Calculated properties

We ran r2SCAN+rVV10 on an O vacancy with added 2 H near the interface of amorphous Al2O3 on SnO(001) (2.7 angstroms inside the SnO from interface 1) (remark: one site in one model; shallow levels aren't counted; the passivant doesn't stay bonded at the defect; includes a wider rearrangement of the stack) and found that its stable charge state across the SnO band gap is 4 e.